Simulation summary

a free pair of neutral xenon and mercury atoms (lowest-energy electronic solution found, head-on encounter, energy as E_CM) was studied in scalar-relativistic CCSD(T) (remark: not checked against measurements), where its apsis of the collision at 1000 eV equals 0.786 angstrom and its apsis of the collision at 3000 eV equals 0.576 angstrom.